compound, method, remark, minimum Al–S distance for defect charge -1 [angstrom], Q_B(Al) at q = -1 [e], "M_tot (spin only, q = -2) [μ_B]", minimum Al–S distance for defect charge -2 [angstrom], Q_B(Al) at q = -2 [e]
Al on W's site beside a vacancy of S in free-standing monolayer 2H-WS2, HSE, "such sites, shapes and spins missed their lab check", 2.29, 2.36, 1, 2.29, 2.36